With r²SCAN, we obtain for Pd2AgSe (Cmcm, no. 63) a shear modulus G of 20.6 GPa, a Young modulus of 58.4 GPa, a Poisson's ratio σ of 0.42, a ρ of 9.63 g/cc, a modulus of hydrostatic compression of 121 GPa and a universal anisotropy of 3.7.
With r²SCAN, we obtain for LiMnPuO6 (P-31c, no. 163) a net magnetic moment μ of 0.44 μB per atom.
With r²SCAN+U, we obtain for Bi2MnGaO6 (P1, no. 1) an E_above_hull of 48 meV atom⁻¹, a ρ of 8.54 g/cc and a ΔE_f with SOC of -1.607 eV/atom.
With r²SCAN+rVV10, we obtain for C20H12N2O2 (P-1, no. 2) a valence-band separation E_v1 − E_v2 of 0.56 eV.
With r²SCAN+rVV10, we obtain for Sb3AsS6 (Pmc21, no. 26) an antimony 5s occupation number per atom of 1.9, a centre of gravity of the occupied Sb 5s states with respect to the top of the valence band of -8.08 eV, an antimony 5p occupation number per atom of 2.4, an arsenic 4s occupation number per atom of 1.9, a centre of gravity of the occupied As 4s states with respect to the top of the valence band of -10.19 eV and an arsenic 4p occupation number per atom of 2.6.
Calculations on Cr4InAlC2 (P-6m2, no. 187) with r²SCAN yield a logarithmic volume derivative of the magnetic moment of 1.48 and a modulus of hydrostatic compression of 122 GPa.
Calculations on MgMnO(PO4) (Cc, no. 9) with r²SCAN+U yield a pressure coefficient of the band gap dE_g/dP of 31.2 meV/GPa, a computed bandgap volume deformation potential α_V of -3.61 eV, a computed volume deformation potential of the minimum direct band gap of -3.65 eV, a logarithmic volume derivative of the magnetic moment of 0.19 and a modulus of hydrostatic compression of 116 GPa.
With r²SCAN, we obtain for Ca3PdAg2 (P4/mmm, no. 123) a 3d-projected local density of states at the Fermi level per eV per calcium atom of 0.61, a 4d-projected local density of states at the Fermi level per eV per palladium atom of 0.079 and a 4d-projected local density of states at the Fermi level per eV per silver atom of 0.028.
Calculations on Y5Pd2As (I4/mcm, no. 140) with r²SCAN yield an interband part of Im ε(ω) at a photon energy of 0.5 eV of 58, an interband part of Im ε(ω) at a photon energy of 0.75 eV of 45, an interband part of Im ε(ω) at a photon energy of 1 eV of 38, an interband part of Im ε(ω) at a photon energy of 1.25 eV of 31, an interband part of Im ε(ω) at a photon energy of 1.5 eV of 23 and an interband part of Im ε(ω) at a photon energy of 2 eV of 13.
With r²SCAN, we obtain for Gd2W3O12 (Pbcn) a magnitude of m_s(Gd) with SOC of 6.83 μ_B.
Calculations on AlVF6 (R-3, no. 148) with r²SCAN+U yield a Curie point of 1.8 K, a mean-field ordering temperature of 2.3 K, a T_CW of 2.3 K, a magnon bandwidth of 0.78 meV, a spin-wave stiffness constant D of 2.5 meV Å² and a magnetic exchange stiffness (A_ex) of 0.02 pJ/m.
With r²SCAN+rVV10, we obtain for InSI (Pmmn, no. 59) a m_dh* of 1.1 m_e, a valence band effective density of states N_v at room temperature of 3e+19 per cm³ and a valence-band separation E_v1 − E_v2 of 0.14 eV.
With r²SCAN, we obtain for LaVON (P4/nmm, no. 129) a nearest-neighbour V–N distance of 2.00 Å and a nearest-neighbour La–O distance of 2.35 Å.
With r²SCAN, we obtain for Y3Mg4Pt4 (Immm, no. 71) a real part ε_1 of the complex permittivity for 633 nm light of -10 and an ε″(633 nm) of 16.
Calculations on CdSeO4 (Pmn21) with r²SCAN yield an E_g (r2SCAN, no SOC) of 2.96 eV.
Calculations on Fe2PdPt8 (C2/m, no. 12) with r²SCAN yield a magnitude of m_s(Fe) with SOC of 3.46 μ_B, a magnitude of m_s(Pd) with SOC of 0.22 μ_B, a magnitude of m_s(Pt) with SOC of 0.30 μ_B and a total spin moment M_spin with spin–orbit coupling (SOC) of 9.29 μB per formula unit.
Calculations on FeRh9Ir2 (P4/mmm, no. 123) with r²SCAN yield a mean Bader basin volume V_Bader of Fe of 10.0 Å3, a mean Bader basin volume V_Bader of Rh of 13.8 Å3 and a mean Bader basin volume V_Bader of Ir of 15.2 Å3.
With r²SCAN+rVV10, we obtain for Sc4SbTe3 (Cmmm, no. 65) an elastic tensor component C11 of 116 GPa, an elastic tensor component C12 of 19.8 GPa, an elastic tensor component C13 of 70.9 GPa, an elastic tensor component C22 of 165 GPa, an elastic tensor component C23 of 21.1 GPa and an elastic tensor component C33 of 116 GPa.
Calculations on C4H4N6O4 (P21/c, no. 14) with r²SCAN+rVV10 yield an electron DOS mass m_de of 4.3 m_e, an effective DOS N_c (T = 300 K) of 2.3e+20 per cm³, an energy separation to the next conduction band of 0.00 eV, an effective hole mass of 3.2 m_e, a m_dh* of 4.1 m_e and a valence band effective density of states N_v at room temperature of 2.1e+20 per cm³.
With r²SCAN, we obtain for Heusler ScCu2Al an interband part of Im ε(ω) at a photon energy of 3 eV of 8.3 and an interband part of Im ε(ω) at a photon energy of 5 eV of 9.9.
With r²SCAN, we obtain for MgNbIrCu (F-43m, no. 216) a modulus of hydrostatic compression of 176 GPa.
Calculations on Rb2MgU2Se6 (C2/m) with r²SCAN+rVV10 yield a magnetization of 0.13 T and a spin polarization P at the Fermi energy of 100 %.
With r²SCAN+rVV10, we obtain for ordered Hg0.5Zn0.5Cl (I4/mcm, no. 140) a volume of 30.8 Å3/atom.
With r²SCAN+rVV10, we obtain for CsCdPbAs2 (C2/m, no. 12) a cesium 5p occupation number per atom of 5.9, a centre of gravity of the occupied Cs 5p states with respect to the top of the valence band of -9.60 eV, a cadmium 4d occupation number per atom of 10, a centre of gravity of the occupied Cd 4d states with respect to the top of the valence band of -8.76 eV, a lead 6s occupation number per atom of 1.8 and a centre of gravity of the occupied Pb 6s states with respect to the top of the valence band of -8.26 eV.